| compound | system | functional | remark | electrostatic potential jump from the vacuum below to the vacuum above [mV] |
|---|---|---|---|---|
| bilayer of PtSSe (S-Pt-Se from the bottom) on GaS midway between AbbA BaC and AbbA CbA stacking | stacking listed bottom to top, anions in uppercase, layers strained to a common in-plane lattice constant | rev-vdW-DF2 | not checked against measurements | 548.6 |